DFT results

Task: estimate the DFT-PBEsol result for a 2-atom Mo nanocluster on the CH3-capped Si(111) surface, one CH3 per top Si atom (lowest form found, unreacted with the surface) (remark: the same calculation in r2SCAN+rVV10 missed its lab check; an atom lies within the surface; includes the cost of raising sunken adatoms to the surface; rests on an intact structure that is metastable against reacting with the surface).
Answer: per-atom dissociation energy of the supported cluster into isolated adatoms -1.02 eV and reaction energy for cluster(N) → cluster(N−1) + isolated adatom, all adsorbed -2.04 eV

Task: estimate the r²SCAN+rVV10 result for a cluster of 6 Pd atoms on TiN(111) where the next N layer is replaced in full by NH (lowest form found, unreacted with the surface) (remark: this method missed its lab check; an idealized termination).
Answer: per-atom dissociation energy of the supported cluster into isolated adatoms 1.13 eV, reaction energy for cluster(N) → cluster(N−1) + isolated adatom, all adsorbed 1.65 eV, average energy per atom needed to remove all atoms of the cluster from the surface to vacuum as free atoms 2.63 eV, dissociation energy into adsorbed 4-atom and 2-atom clusters 2.56 eV and dissociation energy into adsorbed 3-atom and 3-atom clusters 2.94 eV